Calculated properties

Within r2SCAN+rVV10, the reaction O-[C4H12NSi]* + WCl5 → O-WCl4* + [C4H12NSi]Cl at a full inhibitor layer of bis(dimethylamino)dimethylsilane (bound by SiMe2(NMe2)2 + H* → SiC4H12N* + C2H7N; 2.1 per nm²), less one molecule per cell, on amorphous SiO₂ surface with an OH density of 4.1 nm⁻² (1.45 nm² cell) (remark: one patch of a glass that a learned potential made; the reference layer relaxed to a lower form; the slab has a lower form) is found to have a reacting Si-Cl distance at the transition state of 2.36 Å, a reacting W-O distance at the transition state of 2.18 Å, a reacting Si-O distance at the transition state of 2.20 Å and a reacting W-Cl distance at the transition state of 2.51 Å.

Within r2SCAN+rVV10, the reaction O-[C6H15Si]* + MoCl5 → O-MoCl4* + [C6H15Si]Cl at a full inhibitor layer of butyl(dimethylamino)dimethylsilane (bound by SiMe2(nBu)(NMe2) + H* → SiC6H15* + C2H7N; 2.7 per nm²) on amorphous Al₂O₃ surface with an OH density of 7.2 nm⁻² (1.11 nm² cell) (remark: an unconfirmed saddle; one patch of a glass that a learned potential made; the slab has a lower form) is found to have a reacting Si-Cl distance at the transition state of 2.47 Å, a reacting Mo-O distance at the transition state of 1.93 Å, a reacting Si-O distance at the transition state of 2.15 Å and a reacting Mo-Cl distance at the transition state of 2.41 Å.

The reaction O-[C3H9Si]* + HfCl4 → O-HfCl3* + [C3H9Si]Cl at a full inhibitor layer of (dimethylamino)trimethylsilane (bound by SiMe3(NMe2) + H* → SiC3H9* + C2H7N; 3.4 per nm²), less one molecule per cell, on amorphous TiO₂ surface with an OH density of 4.1 nm⁻² (1.46 nm² cell) was studied in r2SCAN+rVV10 (remark: one patch of a glass that a learned potential made), where its reacting Si-Cl distance at the transition state equals 2.41 Å, its reacting Hf-O distance at the transition state equals 2.06 Å, its reacting Si-O distance at the transition state equals 2.11 Å and its reacting Hf-Cl distance at the transition state equals 2.48 Å.

Within r2SCAN+rVV10, the reaction O-[C5H13O2Si]* + HfCl4 → O-HfCl3* + [C5H13O2Si]Cl at a full inhibitor layer of trimethoxy(propyl)silane (bound by Si(nPr)(OMe)3 + H* → SiC5H13O2* + CH4O; 1.6 per nm²) on amorphous Ta₂O₅ surface with an OH density of 4.7 nm⁻² (1.27 nm² cell) (remark: one patch of a glass that a learned potential made; the slab has a lower form) is found to have a reacting Si-Cl distance at the transition state of 2.15 Å, a reacting Hf-O distance at the transition state of 2.05 Å, a reacting Si-O distance at the transition state of 1.86 Å and a reacting Hf-Cl distance at the transition state of 3.19 Å.

Within r2SCAN+rVV10, the reaction O-[C3H9Si]* + MoCl5 → O-MoCl4* + [C3H9Si]Cl at a full inhibitor layer of (dimethylamino)trimethylsilane (bound by SiMe3(NMe2) + H* → SiC3H9* + C2H7N; 2.5 per nm²), less one molecule per cell, on amorphous Si2N2O with 1.7 NH2, 3.4 OH and 3.4 NH per nm² (1.18 nm² cell) (remark: one patch of a glass that a learned potential made; the slab has a lower form) is found to have a reacting Si-Cl distance at the transition state of 3.40 Å, a reacting Mo-O distance at the transition state of 2.23 Å, a reacting Si-O distance at the transition state of 2.22 Å and a reacting Mo-Cl distance at the transition state of 2.31 Å.

The reaction O-[C3H9Si]* + HfCl4 → O-HfCl3* + [C3H9Si]Cl at a full inhibitor layer of (dimethylamino)trimethylsilane (bound by SiMe3(NMe2) + H* → SiC3H9* + C2H7N; 2.7 per nm²), less one molecule per cell, on amorphous MoO3 with 4.1 OH per nm² (a model of molybdenum's native oxide) (1.46 nm² cell) was studied in r2SCAN+rVV10 (remark: one patch of a glass that a learned potential made), where its reacting Si-Cl distance at the transition state equals 2.54 Å, its reacting Hf-O distance at the transition state equals 3.66 Å, its reacting Si-O distance at the transition state equals 2.13 Å and its reacting Hf-Cl distance at the transition state equals 2.54 Å.

The reaction O-[C3H9Si]* + HfCp2Cl2 → O-Hf(C5H5)2Cl* + [C3H9Si]Cl (HfCp2Cl2 = dichlorobis(cyclopentadienyl)hafnium) at a full inhibitor layer of (dimethylamino)trimethylsilane (bound by SiMe3(NMe2) + H* → SiC3H9* + C2H7N; 2.5 per nm²) on amorphous HfO₂ surface with an OH density of 6.7 nm⁻² (1.19 nm² cell) was studied in r2SCAN+rVV10 (remark: an unconfirmed saddle; one patch of a glass that a learned potential made), where its reacting Si-Cl distance at the transition state equals 2.52 Å, its reacting Hf-O distance at the transition state equals 2.67 Å, its reacting Si-O distance at the transition state equals 1.94 Å and its reacting Hf-Cl distance at the transition state equals 2.53 Å.